Task: estimate the r2SCAN result for KCuZrTe3 [P21/m].
Answer: calculated Eg 0.17 eV

Q: What does r2SCAN+rVV10 give for a (001) slab of AlLa [Cmcm]?
A: The work function Φ is 3.53 eV.